When monoclinic Ge2BiSb3Te8 (Cm, monoclinic) is calculated with optB88-vdW (remark: doubtful: it includes the strain energy of another functional's geometry), the enthalpy of formation is -0.1 eV atom⁻¹.

We ran WC on orthorhombic CoCuGe2 (Pmn21, orthorhombic) (remark: doubtful: it includes the strain energy of another functional's geometry) and found that its enthalpy of formation is -0.1 eV atom⁻¹.

We ran PBE+D3(BJ) on an isolated sheet of orthorhombic vanadium(III) oxychloride (Pmmn, orthorhombic) (1 layer) and found that its enthalpy of formation is -1.8 eV atom⁻¹.

When Ag4Br3Cl (Pm-3m) is calculated with DFT-PBEsol, the enthalpy of formation is -0.4 eV atom⁻¹.

We ran MACE-MPA-0 (machine-learned potential) on Hf4TiSnSiGeO16 (Pmmm) and found that its enthalpy of formation is -3.0 eV atom⁻¹.

When monoclinic HfVPt5NiSi8 (Pm, monoclinic) is calculated with DFT-PBEsol, the enthalpy of formation is -0.6 eV atom⁻¹.

When triclinic CuAgAl2S2Se2 (P1, triclinic) is calculated with DFT (LDA), the enthalpy of formation is -0.7 eV atom⁻¹.

When an isolated sheet of monoclinic SnPtSe4 (C2/m, monoclinic) (1 layer) is calculated with MACE-MPA-0 (machine-learned potential) (remark: doubtful: it includes the strain energy of another functional's geometry), the enthalpy of formation is -0.3 eV atom⁻¹.

When cubic NbRu2Al (Fm-3m, cubic) is calculated with DFT-PBE, the enthalpy of formation is -0.6 eV atom⁻¹.

We ran DFT-PBEsol on GeZnSnO4 (Imma) and found that its enthalpy of formation is -1.3 eV atom⁻¹.

When an isolated sheet of orthorhombic titanium oxybromide (Pmmn, orthorhombic) (1 layer) is calculated with SevenNet-0 (machine-learned potential) (remark: doubtful: it includes the strain energy of another functional's geometry), the enthalpy of formation is -2.2 eV atom⁻¹.

We ran vdW-DF-cx on trigonal MoSTe (P-3m1, trigonal) (remark: doubtful: it includes the strain energy of another functional's geometry) and found that its enthalpy of formation is -0.6 eV atom⁻¹.

We ran SevenNet-0 (machine-learned potential) on rhombohedral ordered BiIn0.5Ga0.5O3 (R3, rhombohedral) and found that its enthalpy of formation is -1.4 eV atom⁻¹.

We ran DFT-PBEsol on rhombohedral ordered NaTa0.5Nb0.5S3 (R3, rhombohedral) and found that its enthalpy of formation is -1.0 eV atom⁻¹.

When monoclinic Sc2Ga3AlN6 (Cm, monoclinic) is calculated with AM05, the enthalpy of formation is -1.1 eV atom⁻¹.

We ran SCAN on Sc3InN4 (Cmmm) and found that its enthalpy of formation is -1.6 eV atom⁻¹.

When galena (lead sulfide) (Fm-3m, cubic) is calculated with DFT-r2SCAN (remark: doubtful: it includes the strain energy of another functional's geometry), the enthalpy of formation is -0.7 eV atom⁻¹. In the lab, PbS (Fm-3m) shows a formation enthalpy of -100.4 kJ/mol (298 K).

We ran r²SCAN+rVV10 on orthorhombic WSnTe4 (Imma, orthorhombic) (remark: doubtful: it includes the strain energy of another functional's geometry) and found that its enthalpy of formation is 0.0 eV atom⁻¹.

We ran PBE+D3(BJ) on tetragonal ZrSn3O8 (I-42m, tetragonal) and found that its enthalpy of formation is -2.1 eV atom⁻¹.

We ran PBE+D3(BJ) on monoclinic LaYC2I2 (Cm, monoclinic) and found that its enthalpy of formation is -1.1 eV atom⁻¹.

When AlGe2TaO8 (I-4m2) is calculated with DFT-PBE (remark: doubtful: it includes the strain energy of another functional's geometry), the enthalpy of formation is -2.1 eV atom⁻¹.

We ran DFT-r2SCAN on orthorhombic TaSbNbAsO10 (Amm2, orthorhombic) (remark: doubtful: it includes the strain energy of another functional's geometry) and found that its enthalpy of formation is -2.1 eV atom⁻¹.

When ScIn2Al2N5 (R3m) is calculated with DFT-PBE (remark: doubtful: it includes the strain energy of another functional's geometry), the enthalpy of formation is -0.7 eV atom⁻¹.

We ran rSCAN on Cs2RbSn3Br9 (P-3m1) (remark: doubtful: it includes the strain energy of another functional's geometry) and found that its enthalpy of formation is -1.4 eV atom⁻¹.

We ran PET-OMat-S (machine-learned potential) on AgTiGe (P-62m) and found that its enthalpy of formation is -0.2 eV atom⁻¹.

When MgZn3F8 (Immm) is calculated with DFT-PBEsol, the enthalpy of formation is -2.6 eV atom⁻¹.

We ran WC on HfTiV2O8 (P1) (remark: doubtful) and found that its enthalpy of formation is -2.9 eV atom⁻¹.

We ran optB88-vdW on an isolated sheet of monoclinic ordered Sn0.5Ge0.5Se2 (P2/m, monoclinic) (1 layer) (remark: doubtful: it includes the strain energy of another functional's geometry) and found that its enthalpy of formation is -0.1 eV atom⁻¹.

When tetragonal Zn6Te3S2Se (P-4m2, tetragonal) is calculated with DFT-PBEsol, the enthalpy of formation is -0.5 eV atom⁻¹.

We ran DFT-r2SCAN on monoclinic barium selenite (P21/m, monoclinic) (remark: doubtful: it includes the strain energy of another functional's geometry) and found that its enthalpy of formation is -2.1 eV atom⁻¹. As measured, it has a formation enthalpy of -1040.6 kJ/mol (single crystal, 298 K).

We ran DFT (LDA) on an isolated sheet of monoclinic ordered MoS1.5Se0.5 (P21/m, monoclinic) (1 layer) (remark: doubtful: it includes the strain energy of another functional's geometry) and found that its enthalpy of formation is -1.0 eV atom⁻¹.

When rhombohedral bismuth scandate (R3c, rhombohedral) is calculated with SevenNet-0 (machine-learned potential), the enthalpy of formation is -2.4 eV atom⁻¹.